HfZr5C6 [C2/m] by r²SCAN => elastic constant (C46) 8.1 GPa
CaZr4S8 [#12] by r²SCAN => elastic constant (C44) 14.1 GPa, elastic constant (C55) 15.7 GPa, elastic constant (C66) 43.1 GPa, elastic constant (C15) 0.6 GPa, elastic constant (C25) -1.3 GPa, elastic constant (C35) 1.6 GPa
YPt5Ga2 [#71] by r²SCAN => elastic constant (C44) 46.1 GPa, elastic constant (C55) 88.2 GPa, elastic constant (C66) 47.6 GPa
PtAuF6 [#2] by r²SCAN => elastic constant (C44) 18.6 GPa, elastic constant (C55) 18.0 GPa, elastic constant (C66) 12.7 GPa, elastic constant (C14) 8.3 GPa, elastic constant (C15) -2.9 GPa, elastic constant (C16) 2.3 GPa
Sr2GaSnP [P21/m] by r²SCAN+rVV10 => elastic constant (C11) 64.0 GPa, elastic constant (C12) 18.4 GPa, elastic constant (C13) 23.2 GPa, elastic constant (C22) 100 GPa, elastic constant (C23) 20.0 GPa, elastic constant (C33) 59.6 GPa
Au2Ga2Al [P63/mmc] by r²SCAN => elastic constant (C11) 127 GPa, elastic constant (C12) 109 GPa, elastic constant (C13) 62.1 GPa, elastic constant (C33) 236 GPa, elastic constant (C44) 45.3 GPa
Ba2AlSi [#38] by r²SCAN => elastic constant (C11) 72.0 GPa, elastic constant (C12) 14.5 GPa, elastic constant (C13) 12.2 GPa, elastic constant (C22) 57.3 GPa, elastic constant (C23) 20.4 GPa, elastic constant (C33) 40.2 GPa
Sr2EuMoO6 [#14] by r²SCAN => elastic constant (C44) 61.2 GPa, elastic constant (C55) 51.5 GPa, elastic constant (C66) 66.4 GPa, elastic constant (C15) -3.4 GPa, elastic constant (C25) 9.6 GPa, elastic constant (C35) -10.8 GPa